Simulation summary

Q: What does dielectric-dependent PBE0 give for the Si/a-Al₀.₉Hf₀.₁O₁.₁₃N₀.₂₈ interface (remark: a learned potential made the glass; this method failed its lab check)?
A: The computed dielectric film band gap (Eg) is 5.709 eV.